1. B on the Si site at the (131) twin boundary in C54 TiSi₂, most stable site, one solute atom per 0.73 nm², with a the shortest axis and c the longest: r2SCAN meta-GGA shortest B-Si distance from the solute 2.05 Å, shortest B-Ti distance from the solute 2.40 Å, Bader charge of the B solute -1.65 e, Voronoi volume of the B solute 12.2 Å³